Computed values

| Compound | Symmetry | System | Functional | Remark | Result | experiment |
|---|---|---|---|---|---|---|
| Sm3AlS6 | Cmc21 | - | DFT (r2SCAN) | - | maximum electromechanical coupling coefficient k_t² 0.1 %; piezoelectric charge coefficient d_33 along the direction of its maximum 1.5 pC/N; e_33,max 0.08 C/m2; maximum effective transverse piezoelectric coefficient e31,f 0.18 C/m2; maximum longitudinal piezoelectric voltage coefficient 12.8 mV m/N; highest thin-film figure of merit for energy harvesting (e31,f²/ε) 0.3 GPa | - |
| InAlTe3 | Cc | - | PBEsol, with the gap widened to HSE06's | - | high-frequency dielectric constant with the band gap corrected to the HSE06 value 7.9; static dielectric constant ε_0 with a scissor correction to the HSE06 gap 12.1 | - |
| ZrO2 | P42/nmc | - | hybrid DFT (HSE06) | - | calculated minimum direct energy gap 5.84 eV; ρ_calc 6.11 g/cm3; energy above the convex hull of competing phases 33 meV per atom | density = 6.09 g/cm³ (tetragonal, ceramic, Y2O3-stabilised); ZrO2 (tetragonal, P42/nmc): smallest direct gap = 5.87 eV (film, nanostructure, 5 nm layers in Al2O3 nanolaminate, Al2O3 absorption subtracted, optical transmission and reflection) |
| ZnTaO3 | P-31m | - | HSEsol | - | atomic volume 15.4 Å³/atom | - |
| SrGaP | Cmcm | temperature: 300, grain: 20 | Boltzmann equation in the hybrid HSE06 | - | average phonon linewidth-to-frequency ratio at 300 K from the Boltzmann transport equation with HSE06 1.56 %; off-diagonal share of the lattice thermal conductivity at 300 K in an HSE06 BTE calculation 1.77 % | - |
| LaYTe3 | Pnma | - | DFT (r2SCAN) | - | E_f -1.78 eV per atom | - |
| AgCu2PS4 | Pmn21 | - | DFT (r2SCAN) | - | calculated minimum direct energy gap 1.69 eV | - |
| Ta3WS8 | Imm2 | - | r2SCAN+rVV10, with independent particles | - | k (film, λ = 365 nm) 1.28; index of refraction of the film at 365 nm 3.30 | - |
| In6Se7 | P21/m | temperature: 600, bands: hse06, doping: 19 | r2SCAN's bands fitted to HSE06's (with spin-orbit coupling) | - | signed HSE06+SOC energy gap of the underlying bands (negative = overlap) 0.30 eV | - |
| MgSnO3 | R3c | - | Meep, on r2SCAN with the gap of HSE06 | - | zone efficiency of a planar lens at 532 nm 21 % | - |
| ordered Mg0.75Zn0.25Se(211) surface | P-43m | - | DFT (r2SCAN) | - | specific surface energy 0.70 J m⁻² | - |
| CdGaSbTe | R3m | temperature: 300 | Boltzmann equation in the hybrid HSE06 | - | direction-averaged lattice thermal conductivity κ_lat at 300 K from the HSE06 phonon BTE 8.01 W/m-K; smallest principal value of the HSE06 BTE lattice thermal conductivity tensor at 300 K 6.73 W/m-K; max/min LTC anisotropy at 300 K (DFT-HSE06 + BTE) 1.28; average phonon linewidth-to-frequency ratio at 300 K from the Boltzmann transport equation with HSE06 0.97 % | - |
| TaTc | Pm-3m | - | the Boltzmann equation for a metal (on r2SCAN's electron-phonon coupling, with PBEsol's spin-orbit correction) | - | 300 K mean free path of conduction electrons 47.4 nm; phonon contribution to the electrical resistivity at 300 K 3.99 μΩ·cm; r2SCAN resistivity of a square wire of width 8 nm at 300 K, including any spin-orbit correction 22.2 μΩ·cm; τ_Drude (300 K, r2SCAN, SOC-corrected where applicable) 44.7 fs; ρ_max/ρ_min over directions (r2SCAN, SOC-corrected where applicable) 1.00; phonon-limited resistivity at 300 K along the most conductive direction (r2SCAN, with any spin-orbit correction) 3.99 μΩ·cm | - |
| Pt5ZnP | P4/mmm | - | DFT (r2SCAN) | - | spin polarization of the current (negative for minority spin) 0.00 %; lowest Drude plasma frequency in any crystal direction 4.24 eV; maximum plasma frequency over all directions 4.35 eV; resistivity × mean free path (ρλ) 15.0 10⁻¹⁶ Ω m²; resistivity times electron mean free path along the axis where the product is smallest 14.8 10⁻¹⁶ Ω m²; highest ρλ among the transport axes 15.3 10⁻¹⁶ Ω m² | - |
| Sr4CdTl3 | I4/mmm | - | DFT-PBEsol | - | bulk modulus 30 GPa | - |
| Na3SbO4 | P2/c | - | AMSET without the carriers' screening of phonons (r2SCAN's bands fitted to HSE06's, with spin-orbit coupling) | - | μ_e (AMSET, 900 K) 6 cm²/(V s); peak n-type thermoelectric power factor S²σ at 900 K from AMSET 1.6 μW/(cm K²); AMSET-predicted Seebeck coefficient α at 900 K for 10¹⁹ cm⁻³ electron doping -316 μV K⁻¹; peak n-type ZT at 900 K with an assumed lattice thermal conductivity 0.13; AMSET electron mobility along the second-best axis at 900 K 5 cm²/(V s); polar optical phonon scattering rate of electrons in the pure crystal at 900 K 718.4 per ps | - |
| Ca3Ga3Sn2O12 | Ia-3d | - | DFT (r2SCAN) | - | E_f -2.36 eV per atom | - |
| beta-Al2TiO5 | Cmcm | - | r2SCAN+rVV10 | - | ρ_calc 3.74 g/cm3; energy above the convex hull of competing phases 33 meV per atom; energy of cohesion 6.67 eV per atom | density = 3.73 g/cm³ (tielite (pseudobrookite type)) |
| antiperovskite La3InO | Pm-3m | spin-orbit: if heavy | r2SCAN with the coupling to phonons | - | Sommerfeld constant from r2SCAN with any spin-orbit coupling correction included 7.92 mJ/(mol K²) | - |
| CdBe4Te5 | I-4 | - | hybrid DFT (HSE06) | - | atomic volume 24.5 Å³/atom | - |
| D023 HfAl3 | - | - | DFT (r2SCAN) | - | width of the hyperbolic energy window 0.00 eV; C* 2; lightness L* 81; a* value 1; CIELAB b* 2; lowest of the three principal plasma energies 3.64 eV | - |
| Y6ZrO12 | R-3 | - | DFT (r2SCAN) | - | E_f -3.58 eV per atom | - |
| otavite (CdCO3) | R-3c | - | an optimally tuned hybrid (PBE-based) | - | tuned percentage of short-range HF exchange 31.7 %; Wannier spread Ω of the orbital used for tuning 2.31 Å² | - |
| ordered Mg0.5Cd0.5Se | Pna21 | - | r2SCAN+rVV10 | - | ρ_calc 4.50 g/cm3; energy above the convex hull of competing phases 11 meV per atom; energy of cohesion 3.23 eV per atom | - |
| CuNi2O4(111) surface | Fd-3m | - | DFT (r2SCAN) | - | WF 4.52 eV | - |
| α-NiMoO4 | - | - | r2SCAN+U | - | lowest optical phonon frequency ω_opt(Γ) 95 cm^-1 | - |
| Cu2NiSiO5 | C2/m | - | r2SCAN+U | - | maximum IR mode intensity 863 km/mol per formula unit; volume-normalised total infrared band strength 50.34 km/mol per Å³; relative contribution of the strongest band to the total infrared intensity 17 %; maximum zone-center phonon frequency without the nonanalytic correction 970 cm^-1 | - |
| Ca4Ni2RuC5(001) surface | C2/m | - | DFT (r2SCAN) | - | WF 2.22 eV | - |
| In5GeSb3Te | P1 | - | r2SCAN+rVV10 | - | atomic volume 33.7 Å³/atom | - |
| Y4Te7 | P-42m | - | r2SCAN+rVV10 | - | bulk modulus 61 GPa | - |
| ordered CaHg0.5Zn0.5S2 | I-42m | - | hybrid DFT (HSE06) | - | E_f -1.28 eV per atom | - |
| GdTe2 | Immm | - | DFT (r2SCAN) | the magnetic order is undecided | largest local moment 7.04 μB; magnetisation μ_0M 0.00 T; magnitude of the spin polarisation P at the Fermi energy 0.00 %; energy of the lowest non-ferromagnetic order relative to the ferromagnetic state -2 meV per magnetic atom | - |